First-principles data

CH$_{3}$OH* → CH$_{3}$O* + H* on Cp-precovered Mo(110) (2.3 Cp/nm²), 1.75 nm² surface supercell
functional: optB88-vdW//rev-vdW-DF2
remark: the same calculation in rev-vdW-DF2 missed its lab check on clean surfaces' barriers; the barrier may be too high, as the path starts above the reactants' lowest state
activation energy (E$_{a}$) relative to the adsorbed reactant state: 0.47 eV
reverse activation energy relative to the separately adsorbed products: 1.99 eV

bare a-InGaZnO$_{4}$ surface, F atom (bonded to Si, and to Ga of the surface) of intact adsorbed SiF4, adsorption density 0.86 nm⁻²
functional: r2SCAN ΔSCF on r2SCAN+rVV10 geometries
remark: not checked against measurements; one small patch, and a learned potential made the glass
F 1s XPS chemical shift referenced to the F atom bonded to Si in the free SiF$_{4}$ molecule: -3.02 eV
initial-state contribution to the fluorine 1s chemical shift from fluorine bonded to silicon in SiF$_{4}$ vapour: -0.78 eV
F 1s BE shift due to final-state effects, referenced to F bound to Si in SiF$_{4}$ vapor: -2.24 eV

substrate-free HfO$_{2}$ film with a thickness of 6 cation layers, cut parallel to the (100) plane of the polar Pca21 crystal, polar axis c, 1×2 cell, bare, doped with 2 N for O and 1 O vacancy per 51 Å² cell, dopants in the outermost cation layer
functional: LDA on r2SCAN+rVV10 geometries
remark: the same calculation in r2SCAN+rVV10 missed its lab check; the doped film is only metastable; the doped film is only metastable with the dopants in the middle
dopant segregation energy with respect to the film centre (negative if favourable): -0.460 eV per N

non-crystalline SiO$_{2}$ with 4.1 surface OH groups per square nanometer, reaction O-H* + MoCl5 → O-MoCl4* + HCl at a full inhibitor layer of tris(dimethylamino)(methyl)silane (bound by SiMe(NMe2)3 + H* → SiC5H15N2* + C2H7N; 1.4 per nm²), 1.45 nm² supercell, gas pressure 10 Pa
functional: transition-state theory on optB88-vdW//r2SCAN+rVV10
remark: not checked against measurements; from a constrained structure, not a true saddle; one patch of a glass that a learned potential made; the adsorbed precursor is ionized, so this holds only at about one per cell; the slab has a lower form; with estimated vibrations
Arrhenius activation energy at 400 °C, relative to the adsorbed state: 0.59 eV
log10 of the first-order rate constant for reaction of the adsorbed species, in s⁻¹, at 400 °C: 7.8

Cu (Fm-3m), free-standing 4.05 nm thick (110) film, 32 atomic layers
functional: RPBE on rescaled r2SCAN geometries
N(E$_{F}$): 0.308 states/(eV atom)

otherwise H-covered Si(001)-2×1, reaction Cl* + H* → HCl(g) (recombinative desorption; both atoms leave one Si atom) with both atoms from the first of two neighbouring top atoms that aren't dimerised (SiH-Cl and GeH-H), 2.36 nm² cell
functional: r2SCAN+rVV10
remark: not checked against measurements
reaction energy to the separated products: 2.35 eV
surface reaction energy excluding product desorption: 2.09 eV
desorption energy E$_{des}$ (gaseous product): 0.26 eV

gaseous W(CO)2(NO), name: dicarbonyl(nitrosyl)tungsten
functional: ωB97X-D3(BJ)
Hirshfeld partial charge on tungsten: 0.41 e
Hirshfeld q$_{min}$(CO ligand): -0.12 e
highest sum of the C and O Hirshfeld charges within one carbonyl ligand: -0.09 e
Hirshfeld charge on the nitrosyl ligand: -0.20 e
Hirshfeld spin on W: 0.36
minimum Hirshfeld spin population on a single CO ligand: 0.06

amorphous In-Zn oxide (In:Zn = 5:1), O atom (bonded to 4 In; 3.45 Å from the defect) at an O vacancy holding two H (charge +2; as one H on metal and a hydroxyl; the missing O was bonded to 3 In; nearest metals In at 2.1 Å, In at 2.1 Å, In at 2.3 Å, In at 3.4 Å and In at 3.6 Å)
functional: LAK on r2SCAN geometries
remark: such values missed their lab check; a learned potential made the glass; includes a lasting rearrangement of the glass
¹⁷O quadrupolar coupling constant C_Q: 1.89 MHz

COH adsorbate on Pt(111)
functional: rev-vdW-DF2
minimum bond length from adsorbed-species carbon to surface platinum: 1.99 angstrom
internal C-O bond length of the adsorbate: 1.33 angstrom
internal O-H bond length of the adsorbate: 0.98 angstrom

NH$_{3}$ adsorbed on GaAs(100)-(2×2), ending in As dimers with one H each, not dissociated, surface concentration 0.78E14 cm-2
functional: r2SCAN+rVV10
closest-contact distance between adsorbate H and surface As atoms not bonded to each other: 2.96 angstrom
largest N-H bond length change upon adsorption: 0.003 angstrom

CH$_{2}$C(C)CH adsorbed on Ru(0001) with a precoverage of 3.9 CN nm⁻², 1.02 nm² surface supercell
functional: RPBE//rev-vdW-DF2
remark: the same calculation in rev-vdW-DF2 missed its lab check on clean surfaces
E$_{form}$ using CH$_{4}$ gas and H$_{2}$ gas as references: 6.07 eV
adsorption energy relative to that on the clean surface (positive = destabilized): 0.66 eV

H-covered 4H-SiC(000-1) with bilayer steps, reaction SiH2Cl2(g) + H* → SiH2Cl* + HCl(g) (exchange with a surface group; the two bonds swap partners) at a surface Si atom at a step's edge, 2.62 nm² cell
functional: RPBE//r2SCAN+rVV10
remark: not checked against measurements
reactant adsorption energy (negative if bound): 0.18 eV
reaction energy ΔE, separated reactants → separated products: 1.17 eV
energy change from separated reactants to products still adsorbed on the surface: 1.18 eV
desorption energy E$_{des}$ (gaseous product): -0.01 eV

the reaction Ti(NH2)Cl* → Ti(HCl)(NH)* on N/Ti-terminated TiN(100)
functional: harmonic transition-state theory on r2SCAN+rVV10//rev-vdW-DF2
remark: the same calculation in rev-vdW-DF2 missed its lab check on barriers
lg(k$_{fwd}$/s⁻¹) at 200 °C: -20.4
lg(k$_{fwd}$/s⁻¹) at 300 °C: -14.2
lg(k$_{fwd}$/s⁻¹) at 400 °C: -9.9
common logarithm of the rate constant of the back reaction in s⁻¹ at 300 °C: 12.0

a-Si$_{3}$N$_{4}$ slab terminated by NH$_{2}$ (4.3 nm⁻²) and NH (4.3 nm⁻²), reaction WF6 → WF5* + F* at a full inhibitor layer of acetylacetone (enol) (bound by Hacac + NH2* → C5H7O2* + NH3; 3.4 per nm²), 1.16 nm² surface unit cell
functional: r2SCAN+rVV10
remark: not checked against measurements; its edge-sharing tetrahedra may be unusually reactive; one patch of a glass that a learned potential made; the slab has a lower form
reaction energy to the adsorbed products, relative to the separated reactants: 0.13 eV

the third intermediate in the aqueous cleavage of the Si-N bond of SiF3-NHSi(OH)3 (a cluster model of silicon nitride) by HF2⁻, 3 further explicit waters, etchant at 1 mol/L, associative path; at this point: adduct
functional: B3LYP-D4/C-PCM
interatomic distance r(Si-N) for the bond to the departing group: 1.972 angstrom
d(Si–O) of the new bond: 1.863 angstrom
angle of the new bond relative to the bond to the leaving group: 89 deg

pair of neutral As and Se atoms in vacuum, lowest electronic state found, classical scattering, repulsive part of the potential, vs. center-of-mass energy
functional: scalar-relativistic MP2
remark: not checked against measurements
transport cross-section σ$_{tr}$ at E = 100 eV: 4.05 Å²
transport cross-section σ$_{tr}$ at E = 300 eV: 2.49 Å²

the gas-phase dissociative ionization e⁻ + AlCl(OSiH3) → Al(OSiH3)⁺ + Cl + 2 e⁻
functional: PBE0-D3(BJ)//ωB97X-D3(BJ)
remark: not checked against measurements
minimum energy thermochemically required for the reaction at 0 K: 11.89 eV

wurtzite AlN with Zn on 8.33% of the cation sites and Ta on 4.17% of the cation sites, stress-free, one quasi-random Al42Zn4Ta2N48 cell
functional: LDA
remark: the same calculation in HSE06 missed its lab check
calculated E$_{g}$ (counting any defect levels): 2.75 eV

polar Pca2₁ phase of ZrO$_{2}$ with 6.25 cat.% Ge, 0 GPa, Zr$_{30}$Ge$_{2}$O$_{64}$ quasirandom supercell, single configuration, single domain, 1-axis on the long axis, 3-axis on the polarization vector as defined from cubic fluorite
functional: r2SCAN+rVV10
remark: not checked against measurements
33 component of the piezoelectric strain tensor d: -2.5 pm/V
31 component of the piezoelectric strain tensor d: -5.4 pm/V
32 component of the piezoelectric strain tensor d: -3.2 pm/V
15 component of the piezoelectric strain tensor d: -6.1 pm/V
24 component of the piezoelectric strain tensor d: 13.4 pm/V
film piezoelectric modulus d33,f under substrate clamping, along c: -4.96 pm/V

CCHCH$_{2}$CCCHCHC adsorbate on Rh(211)
functional: rev-vdW-DF2
minimum bond length from adsorbed-species carbon to surface rhodium: 1.96 angstrom
maximum C-C bond length within the adsorbate: 1.55 angstrom

asymmetric 27.8° grain boundary (2 -8 7)/(-10 4 1) (Σ13) in fluorite CoSi2
functional: r2SCAN
remark: not checked against measurements; a lower structure may exist
GB energy: 1.4 J/m²

HfB$_{2}$ (#191), neutral vacancy on the Hf sublattice (VHf), Δμ$_{i}$ ≤ 0 and vacancy E$_{f}$ ≥ 0 as the only bounds on the rich limits, no limits from other compounds
functional: PBEsol on r2SCAN geometries
remark: not checked against measurements; may not be converged with the cell's size
formation energy under Hf-rich conditions: 5.10 eV
formation energy under B-rich conditions: 1.86 eV

twin boundary with (212) boundary plane in WSi$_{2}$ (C11b structure)
functional: PBEsol
remark: not checked against measurements
work of separation (W$_{sep}$): 3.46 J/m²

gaseous diiodosilane (SiH2I2), Si atom (bonded to 2 H and 2 I), isolated molecule
functional: HSE06 ΔSCF on r2SCAN+rVV10 geometries
E$_{B}$(Si 2p3/2) (E$_{vac}$ = 0, calibrated to one experimental line): 108.07 eV
E$_{B}$(Si 2p3/2) − E$_{B}$(Si 2p3/2 of Si bonded to 4 H in gas-phase SiH$_{4}$): 0.97 eV

rutile SnO2 (P42/mnm), N on O's site, charge 0, spin 1/2, about C2v symmetry, nucleus: O with 3 Sn at 2.06 to 2.07 Å, 2.93 Å from the atom with the most spin, mean of 4 alike, the lower in isotropic coupling's size of 2 such
functional: HSE06
¹⁷O isotropic hyperfine coupling constant: -0.14 MHz
A$_{dip}$(¹⁷O) (A∥ = A$_{iso}$ + 2A_dip): -1.55 MHz
C$_{Q}$(¹⁷O): 6.51 MHz
quadrupolar asymmetry parameter η$_{Q}$: 0.14
site spin magnetisation (Voronoi-cell integration): 0.006 electrons
atomic p spin population ρ$_{p}$ (PAW sphere): 0.005 electrons

pair of neutral Ca and Y atoms in vacuum, lowest state found, impact parameter b = 0, vs. E$_{cm}$
functional: scalar-relativistic ωB97M-V
remark: not checked against measurements
turning-point distance for a collision energy of 1000 eV: 0.560 angstrom
turning-point distance for a collision energy of 3000 eV: 0.3841 angstrom